[r2SCAN meta-GGA] silicon carbide [P6_3mc, no. 186], 4H, (11-20)[0001] shear, all other stress components relaxed (remark: past the first instability in r2SCAN): ρv² of the slowest elastic wave under 35% shear strain = -6.5 GPa
[r2SCAN meta-GGA] ruthenium aluminide [Pm-3m, no. 221], sheared along [-1-11] on (123), cell otherwise free to relax: ρv² of the slowest elastic wave under 14% shear strain = 72.1 GPa, ρv² of the slowest elastic wave under 17.5% shear strain = 56.6 GPa
[r2SCAN meta-GGA] GaN [P63mc], wurtzite structure, in biaxial tension in (10-10), equal strains in the plane, free along its normal: minimum acoustic tensor eigenvalue ρv² under 8% biaxial strain = 57.6 GPa, minimum acoustic tensor eigenvalue ρv² under 12% biaxial strain = 45.0 GPa
[r2SCAN meta-GGA] gallium(III) oxide [C2/m, no. 12], isostructural with β-Ga2O3, cell edges b < c < a, β = 104°, stretched by the same strain in all directions within (010), free to relax perpendicular to that plane: minimum acoustic tensor eigenvalue ρv² under 4% biaxial strain = 28.0 GPa, minimum acoustic tensor eigenvalue ρv² under 6% biaxial strain = 19.5 GPa